First-principles data

Compound	Space group	Method	Result
L12 HfAl3	Pm-3m	r2SCAN, for its lowest face	surface energy 1.08 J/m2; electron work function 4.40 eV
LaMoN3	C2/c	r2SCAN, for its lowest face	surface energy 0.84 J/m2; ionization potential of the surface 4.94 eV
LuZr	P-6m2, #187	r2SCAN, for its lowest face	surface energy 1.38 J/m2; electron work function 3.60 eV
Ga4O8Si	C2/m, #12	r2SCAN, for its lowest face	surface energy 0.97 J/m2; ionization potential of the surface 8.23 eV
Co3Ni	P6_3/mmc, #194	r2SCAN, for its lowest face	surface energy 2.35 J/m2; electron work function 4.93 eV
YRh2Si2	I4/mmm	r2SCAN, for its lowest face	surface energy 1.68 J/m2; electron work function 3.74 eV